DFT results

Within time-dependent LDA, elpasolite Cs2NaLaBr6 (Fm-3m) is found to have a main EELS peak energy (TDDFT) of 20.5 eV. Within time-dependent LDA, hexagonal B4MgRh6 (#187) is found to have a main EELS peak energy (TDDFT) of 27.5 eV. Within time-dependent r2SCAN, Li3VS4 (I-42m) is found to have a main EELS peak energy (TDDFT) of 18.8 eV. Within time-dependent LDA, cubic NSnSr3 (#221) is found to have a main EELS peak energy (TDDFT) of 12.3 eV. Within time-dependent LDA, orthorhombic NbRhSi (#62) is found to have a main EELS peak energy (TDDFT) of 22.4 eV. AlSi6P (R3m) was studied in time-dependent LDA, where its main EELS peak energy (TDDFT) equals 16.5 eV. Within time-dependent LDA, orthorhombic KRbS (#62) is found to have a main EELS peak energy (TDDFT) of 24.7 eV. Within time-dependent LDA, Cs2NaAlCl6 (Fm-3m) is found to have a main EELS peak energy (TDDFT) of 21.6 eV. cubic AlCl6Cs2Li (#225) was studied in time-dependent LDA, where its main EELS peak energy (TDDFT) equals 21.8 eV. Within time-dependent LDA, hexagonal ClLi3 (#176) is found to have a main EELS peak energy (TDDFT) of 7.7 eV. Within time-dependent LDA, ThP2 (Pnma) is found to have a main EELS peak energy (TDDFT) of 18.2 eV. Within time-dependent LDA, rhombohedral Be4C3Mo (#166) is found to have a main EELS peak energy (TDDFT) of 25.0 eV.